First-principles data

- OsTe$_2$ (space group Pnnm), H interstitial ($\mathrm{H_{i}}$): the study of a defect in HSE06 (with r2SCAN's lattice and size correction) E$_C$ − E$_D$ (HSE06) 0.08 eV, acceptor transition level of the defect above the valence band maximum (HSE06) 1.13 eV, HSE06-calculated depth ΔE of the deepest defect level from the closer of E$_c$ and E$_v$ 0.08 eV, formation energy of interstitial H⁺ at the valence band maximum (HSE06, relative to H$_2$ gas) 0.87 eV
- Sr$_2$Ga$_2$O$_5$ (space group Ima2): r2SCAN+rVV10 (remark: or more) effective hole mass m$_h$* along the direction of largest mass 50 m0
- YMo6Se8 (space group R-3), neutral Se vacancy, Se-rich: DFT (r2SCAN) formation energy 3.0 eV
- Mg$_{24}$Al$_{15}$SbN$_{32}$ (space group P1): r2SCANh V/N 11 Å3/atom
- BaPt(PO4)2 (space group C2/m): r2SCAN+rVV10 bulk modulus 78 GPa
- Ba$_{12}$SrAu$_7$ (space group R-3), (10-10) slab: DFT (r2SCAN) work function φ 2.2 eV
- Ta$_2$ZnC (space group P6$_3$/mmc): DFT (r2SCAN) bulk modulus 197 GPa
- Ga$_4$SnC$_4$ (space group P6$_3$mc), (20-21) slab: DFT (r2SCAN) (remark: may be polar) surface energy σ 1.5 J/m2